According to r2SCAN, Al on the B site (6-fold site) in Nb7Ru6B8 in P6/m, #175 (1-in-16 replacement) has a lattice constant a of 9.567 Å, a c of 3.158 Å, an average of the 6 shortest interatomic distances from the doping site of 2.390 Å and a volume change per atom of 1.937 %. According to PBEsol, the (110) V4Pt5Au surface in P4/mmm, #123 (7.6 Å slab) has a vacuum work function of 5.0 eV. At the r2SCAN level, the (110) Ca2PtPd surface in Fm-3m, #225 (7.3 Å slab) (remark: doubtful) shows an electronic density of states near the Fermi level (within about 0.2 eV) of 0.288 states/eV per atom. According to PBEsol, CrAsSe in Pca21 has a highest spin magnetic moment among all atomic sites of 2.857 μ_B.